formula, symmetry, system, functional, result
tetragonal CoPt2Ni9, P4/mmm, -, MS-B86bl, D(E) averaged from about 0.4 eV below to about 0.4 eV above E_F 1.105 states/eV per atom; degree of spin polarisation around E_F -61.91 %; max. atomic spin moment m_s 1.965 μB
monoclinic Cu2ZrTe3, P21/m, -, LDA, D(E) averaged from about 0.4 eV below to about 0.4 eV above E_F 0.174 states/eV per atom
orthorhombic V6MnCo, Cmmm, "+1.5% biaxial strain in (010), no Poisson relaxation", HSE06, D(E) averaged from about 0.4 eV below to about 0.4 eV above E_F 0.678 states/eV per atom; E(ε) − E(0) 9.386 meV per atom; mean in-plane stress σ_∥ (positive = tensile) 7.962 GPa
rhombohedral IrCo2Ni2Si10, R3m, at a pressure of 3 GPa, MGGAC, D(E) averaged from about 0.4 eV below to about 0.4 eV above E_F 0.198 states/eV per atom
orthorhombic NbO2, Pbca, -, vdW-DF3-opt2, D(E) averaged from about 0.4 eV below to about 0.4 eV above E_F 0.542 states/eV per atom; energy difference ΔE with respect to the I41/a phase 42.55 meV per atom
HfZr2TaTe8, C2/m, -, r²SCAN+rVV10, D(E) averaged from about 0.4 eV below to about 0.4 eV above E_F 0.390 states/eV per atom
orthorhombic TaNb2MoW12, Fmmm, at a pressure of 4 GPa, PBEsol, D(E) averaged from about 0.4 eV below to about 0.4 eV above E_F 0.430 states/eV per atom
monoclinic La4OsRhFe2Si8, Cm, "+1.5% biaxial strain in (001), no Poisson relaxation", PBEsol, D(E) averaged from about 0.4 eV below to about 0.4 eV above E_F 0.546 states/eV per atom; E(ε) − E(0) 7.413 meV per atom; mean in-plane stress σ_∥ (positive = tensile) 4.379 GPa
Hf3SnSe7Te, P3m1, -, HSE06, D(E) averaged from about 0.4 eV below to about 0.4 eV above E_F 0.120 states/eV per atom
monoclinic Ta2V2CrRh, Pm, -, r2SCAN, D(E) averaged from about 0.4 eV below to about 0.4 eV above E_F 0.702 states/eV per atom
monoclinic Ca3Cu3Ga6Sn2Si, C2, -, HSE06, D(E) averaged from about 0.4 eV below to about 0.4 eV above E_F 0.191 states/eV per atom
orthorhombic Ag2ZnAlTe4, Ama2, -, r²SCAN+SOC, D(E) averaged from about 0.4 eV below to about 0.4 eV above E_F 0.320 states/eV per atom
orthorhombic CrPd2, Fmmm, -, PBEsol+SOC, D(E) averaged from about 0.4 eV below to about 0.4 eV above E_F 0.859 states/eV per atom; max. atomic spin moment m_s 2.419 μB; largest absolute orbital contribution to an atom's magnetic moment 0.002 μB
tetragonal Hf6ZrTiN2, I4/mmm, -, HSE03, D(E) averaged from about 0.4 eV below to about 0.4 eV above E_F 0.781 states/eV per atom
tetragonal ScPtCo2, P4/mmm, magnetic configuration: parallel, PBEsol, D(E) averaged from about 0.4 eV below to about 0.4 eV above E_F 1.185 states/eV per atom; degree of spin polarisation around E_F -65.53 %; max. atomic spin moment m_s 1.347 μB
monoclinic In4GaAlN3As3, Cm, at a pressure of 5 GPa, optB88-vdW, D(E) averaged from about 0.4 eV below to about 0.4 eV above E_F 0.162 states/eV per atom